DFT results

We ran optB88-vdW//rev-vdW-DF2 on CH$_2$CH$_2$OH on Mo(110) with preadsorbed ethylbenzene (1.7 molecules/nm²) (1.75 nm² cell, PhEt: ethylbenzene) (remark: the same calculation in rev-vdW-DF2 missed its lab check on clean surfaces; the search may have missed a lower arrangement of the layer; the clean surface was searched harder than the layer; the clean surface's cell may differ in width) and found that its change in adsorption energy from the clean surface (positive if weaker) is 0.24 eV.